We ran MACE-MPA-0 (machine-learned potential) on ordered Sn0.5Si0.5O2 in C2 and found that its average volume per atom is 19 Å^3/atom.
When NdLaNa2O4 in I-4m2 is calculated with GGA-PBEsol, the length of lattice vector a is 4.729 Å, the c is 11.06 Å, the mass per unit volume is 5.280 g cm⁻³ and the avg. NN distance r_NN is 2.379 Å.